ordered In<sub>0.8</sub>Ga<sub>0.2</sub>As (No. 82), (110) slab by r2SCAN+rVV10 → surface energy 0.88 J/m²
half-Heusler titanium nickel stannide (No. 216) by HSE06 → theoretical band gap 0.60 eV